{"compound": "Sc₅Ru₄Rh", "space_group": "P4/mmm", "method": "r²SCAN", "interband ε2 (0.5 eV)": 42, "interband ε2 (0.75 eV)": 16, "interband ε2 (1 eV)": 8.2, "interband ε2 (1.25 eV)": 6.2, "interband ε2 (1.5 eV)": 5.3, "interband ε2 (2 eV)": 8.7}